{"compound": "(2×2)-O_hcp/Ru(0001) at θ_O = 0.25", "system": "intact adsorbed BuPO3H2, coverage 0.57 per nm²", "method": "r²SCAN on r²SCAN+rVV10 geometries", "Φ_(surface+adsorbate) [eV]": 4.74}
{"compound": "bare Pd(111)", "system": "reacted NF3 (split into F2N (on Pd) and F (on Pd)), coverage 0.95 per nm²", "method": "r²SCAN on r²SCAN+rVV10 geometries", "remark": "other products may be lower", "Φ_(surface+adsorbate) [eV]": 5.74}
{"compound": "(111) surface of TiN with a full NH overlayer where the next nitrogen layer would lie", "system": "reacted Cl2 (split into 2 × Cl (on Ti)), coverage 1.08 per nm²", "method": "r²SCAN on r²SCAN+rVV10 geometries", "remark": "an idealized termination; other products may be lower", "Φ_(surface+adsorbate) [eV]": 4.79}
{"compound": "adsorbate-free (111) surface of CoSi2 with Si/Co/Si as its top three atomic layers", "system": "intact adsorbed TiBr4, coverage 0.91 per nm²", "method": "r²SCAN on r²SCAN+rVV10 geometries", "remark": "partly dissociated, with a bond stretched by over 18%; at best metastable, as a reacted form is lower", "Φ_(surface+adsorbate) [eV]": 5.10}